N₂H₄ adsorbed on the clean Ni(111) surface, adsorbed without dissociation, 1.20/nm² / rev-vdW-DF2 (remark: the same calculation in r2SCAN+rVV10 missed its lab check) / adsorbate binding energy E_b (more negative = stronger binding) -1.29 eV
the reaction HfCl4* + SiI3* → HfCl3* + SiClI3* on Si-terminated HfSi(210) (axes b < c < a) / RPBE//rev-vdW-DF2 (remark: an adsorbate has partly split; close to its periodic image, so may depend on the cell's size; the barrier may be too low, as DFT didn't follow the whole path; a much lower path may exist) / reaction barrier referenced to the separately adsorbed reactants 2.00 eV
alpha-aluminium oxide (R3̄c), complex formed by Al-site Ca and Al-site Si (Ca_Al–Si_Al), charge -1, spin 1/2, about C1 symmetry, nucleus: O with 3 Al at 1.79 to 1.93 Å, 2.29 Å from the atom with the most spin / PBEsol on HSE06 geometries (remark: this charge is never the stable one) / isotropic ¹⁷O HFCC -121 MHz / axial component of the ¹⁷O hyperfine tensor, (A∥ − A_iso)/2 -14.1 MHz / ¹⁷O quadrupolar coupling constant C_Q 2.22 MHz / Voronoi spin population of the atom 0.105 electrons
W substituting for Al at the Σ5 (210)[001] symmetric tilt grain boundary in RuAl with the CsCl structure, Γ = 1/1.19 atoms/nm² / RPBE (remark: not checked against measurements) / change in Griffith work of interfacial separation per solute atom (Rice-Wang, negative if embrittling), solute at the energetically preferred site on either fracture surface 0.05 eV
amorphous In-Ga-Zn oxide (In:Ga:Zn = 1:3:6), O atom (bonded to 4 Zn at 1.94 to 2.03 Å), defect-free, quenched sample 6 / r²SCAN with semicore states (remark: such values missed their lab check; a learned potential made the glass) / ¹⁷O quadrupole coupling constant (C_Q) -3.06 MHz
SiF₃ adsorbed on Ru/Si-terminated CsCl-type RuSi(110) precovered with 12.3 F per nm², 0.97 nm² surface supercell / rev-vdW-DF2 (remark: this method missed its lab check on clean surfaces; the surface itself rearranges; the layer rearranges into a lower form than its reference; an adsorbed state may be short-lived; the layer has a lower arrangement that the search missed; may include a further rebuilding of the surface) / formation energy referenced to gas-phase HF, SiH₄ and H₂ -3.91 eV
the reaction Si3H8* → SiH3SiH2SiH2* + H* on Co/Si-terminated CoSi(100) precovered with 8.5 Cl per nm², 1.17 nm² cell / rev-vdW-DF2 (remark: this method missed its lab check on clean surfaces' barriers; the surface itself rearranges; the layer rearranges into a higher form than its reference, and a lower one may exist; it binds differently on the clean surface; the clean surface's value is doubtful) / transition-state energy relative to that on the clean surface, both referenced to the gas phase 3.79 eV
TaC/Al₀.₇₅Y₀.₂₅N/TaC stack in short circuit ((0001)-oriented wurtzite film, C-terminated (111) electrodes), 8 cation planes in the film, cation-ordered with zigzag chains of the minority species, lattice mismatch taken up by straining the rock-salt TaC, sharp-interface monodomain model / LDA on r²SCAN+rVV10 geometries (remark: the same calculation in HSE06 missed its lab check; the electrode is strained by up to 6.2%) / electron barrier height for polarization directed away from the interface 0.94 eV / Schottky barrier for electrons Φ_Bn (P toward the contact) 1.76 eV / hole barrier height for polarization directed away from the interface 1.84 eV / p-type Schottky barrier with polarisation pointing towards the interface 1.02 eV
reaction Ni(iPr-dad)2* → Ni(iPr-dad)* + iPr-dad* on Al/Ni-terminated NiAl(110) precovered with 12.2 Al per nm², 1.64 nm² cell, iPr-dad: 1,4-diisopropyl-1,4-diazabutadiene / harmonic transition-state theory on RPBE//rev-vdW-DF2 (remark: the barrier may be too high, as the path starts above the reactants' lowest state; no saddle was found on the path; may be too fast, as any rise to the separated fragments isn't counted) / log₁₀ of the surface reaction probability per collision from the gas phase at 300 °C -24.6
amorphous Ga₂O₃, Ga atom (bonded to 4 O; 3.44 Å from the defect) at interstitial H (charge -1; as H on metal; nearest metals Ga at 1.6 Å, Ga at 1.8 Å, Ga at 3.3 Å, Ga at 3.3 Å and Ga at 3.4 Å) / r²SCAN (remark: not checked against measurements; a learned potential made the glass; usually not the lowest form at this charge; without the cell's charged background, about 0.2 eV higher per unit of positive charge; with the core hole its sign may differ) / Ga 1s BE shift (initial state only) vs. mean Ga BE of the defect-free film 0.08 eV / initial-state Ga 1s core-level shift (CLS) from the same atom's binding energy in the pristine structure -0.04 eV
a-In–Ga–Zn–O with cation ratio In:Ga:Zn = 3:1:1, 12 O atoms (those within 4 Å of the defect) at an O vacancy (charge +2; the missing O was bonded to 2 In and 2 Zn; nearest metals In at 2.0 Å, In at 2.2 Å, Zn at 2.6 Å, Zn at 2.9 Å and Zn at 3.1 Å) / r²SCAN (remark: not checked against measurements; a learned potential made the glass; includes a lasting rearrangement of the glass; without the cell's charged background, about 0.2 eV higher per unit of positive charge) / average O 1s XPS binding-energy shift (initial-state approximation, referenced to the same atoms without the defect) 0.25 eV
wurtzite ZnO (P63mc), N on O's site next to Na on Zn's site, charge +2, spin 1, about C1 symmetry, nucleus: O with 4 Zn at 1.92 to 1.98 Å, 2.96 Å from the atom with the most spin / HSE / principal component of A(¹⁷O) with the smallest absolute value -1.45 MHz / oxygen-17 hyperfine interaction tensor eigenvalue with the middle absolute value -1.77 MHz / largest-magnitude principal value of the ¹⁷O hyperfine tensor -6.18 MHz / core contribution to the ¹⁷O Fermi contact term 1.17 MHz
wurtzite GaN (P63mc), Fe on Ga's site next to P on N's site, charge +1, spin 2, about C3v symmetry, nucleus: Ga with 3 N at 1.92 to 1.93 Å and 1 P at 2.26 Å, 3.71 Å from the atom with the most spin, mean of 3 alike / DD-PBE0 on HSE06 geometries (remark: may be spin-contaminated) / ⁶⁹Ga quadrupolar coupling constant C_Q 19.1 MHz / Voronoi spin population of the atom 0.011 electrons
cassiterite (stannic oxide), Sn-site Y (Y_Sn), charge +1, spin 1, about C2v symmetry, nucleus: Sn with 6 O at 2.00 to 2.16 Å, 2.16 Å from the atom with the most spin, mean of 2 alike / DD-PBE0 on HSE06 geometries (remark: the isotropic part lacks core polarization) / ¹¹⁹Sn isotropic hyperfine parameter 62.2 MHz / ¹¹⁹Sn dipolar hyperfine coupling T (A∥ = a_iso + 2T) 2.32 MHz
cubic zinc-blende AlN with 8.33% of the cations substituted by Be and 8.33% by Ti, zero pressure, one Al₄₀Be₄Ti₄N₄₈ SQS / GGA-PBEsol (remark: the same calculation in HSE06 missed its lab check) / calculated bandgap energy (counting any defect levels) 2.22 eV
surface reaction CH₂C_ads → CH₂_ads + C_ads over Ir(100) / rev-vdW-DF2 (remark: not checked against measurements) / ΔE_rxn (species adsorbed separately) -0.11 eV